First-principles data

Al4Sb3As (R-3m) (at 1.5 GPa) was studied in AM05, where its D(E) averaged from about 0.2 eV below to about 0.2 eV above EF equals 0.398 states/eV per atom.